{"formula": "polar orthorhombic hafnia", "sg": "Pca21, orthorhombic", "case": "nitrogen–zirconium defect pair (NO–ZrHf), charge 0, spin 1/2, on the O site with 3 Hf at a mean 2.10 Å, about C1 symmetry, nucleus: Hf with 1 N at 2.10 Å and 6 O at 2.11 to 2.24 Å, 2.1 Å from the atom with the most spin", "xc": "HSE06", "remark": "the electron may be partly the host's own; the isotropic part lacks core polarization", "¹⁷⁷Hf isotropic hyperfine parameter a_iso [MHz]": -25.6, "¹⁷⁷Hf anisotropic hyperfine parameter b (A∥ = a + 2b) [MHz]": 0.69}